Computed values

We ran r²SCAN on the carbon–lanthanum complex (C(O)–La(Zr)) in m-ZrO2 (net charge -1, oxygen site of coordination number 4, defect symmetry C1) and found that its C-O bond distance at the defect site is 1.534 Å and its net μ_spin is 0 μ_B.